| Compound | Symmetry | measured | Functional | Result |
|---|---|---|---|---|
| TiFe2Si2 | Pbcm | - | DFT (r2SCAN) | density ρ 5.80 g/cm3; energy relative to competing phases -9 meV per atom; E_coh 5.18 eV/atom; N(E_F) 0.53 per eV per atom |
| B1 CaSe | - | formation enthalpy -368.2 kJ/mol (B1, 298.15 K) | r²SCAN+rVV10 | formation energy -2.34 eV/atom |